Calculated properties

Formula & Symmetry & System & Theory & Remark & Result \\
\hline
InGa$_{2}$N$_{3}$ & Cm, no. 8 & - & DFT (PBEsol) & - & calculated minimum vertical band gap 0.707 eV \\
FeCo$_{2}$Ni & P4/mmm, no. 123 & - & DFT (PBEsol) & - & cell volume per atom 10.6 Å^3/atom \\
TaSnS$_{4}$ & - & two-dimensional crystal & DFT (r2SCAN) & - & vacuum work function 5.50 eV \\
InB$_{3}$As$_{4}$ & P-43m, no. 215 & - & PBE+D3 & without LO-TO splitting & highest optical phonon frequency at Γ 585 cm^-1 \\
LuZrNbAl & Pmm2, no. 25 & - & DFT (PBEsol) & - & electronic density of states near the Fermi level (within about 0.2 eV) 1.339 states/eV per atom; mean Fermi speed 2.531 10⁵ m/s \\
antifluorite dimagnesium carbide & - & -1.2% uniaxial strain along [001] & DFT (PBEsol) & - & static ε$_{r}$ 16.2 \\
MnPtAs & P-62m, no. 189 & spins ferromagnetic & DFT (r2SCAN) & doubtful: it includes the strain energy of another functional's geometry & ΔE$_{f}$ -0.36 eV per atom \\
L10 VIr & P4/mmm, no. 123 & - & WC & - & calculated energy gap 0.00 eV \\
C & - & sheet, +1.5% uniaxial strain in its plane, at right angles to a shortest lattice vector & DFT (PBEsol) & - & E$_{vac}$ − E$_{CBM}$ 4.36 eV \\
Na$_{6}$MnAs$_{4}$ & P6$_{3}$mc, no. 186 & - & DFT (PBE) & - & magnetic moment per atom 0.09 Bohr magnetons per atom \\
GeSi$_{5}$N$_{8}$ & Pm, no. 6 & +1% uniaxial strain along [010] & DFT (r2SCAN) & - & hole conductivity effective mass (directional harmonic mean) 1.044 mₑ; strain energy per atom 1.859 meV atom⁻¹; tension-positive uniaxial stress 5.207 GPa \\
In$_{6}$GeSSe$_{4}$ & - & two-dimensional crystal & DFT-LDA & doubtful & vacuum work function 4.75 eV \\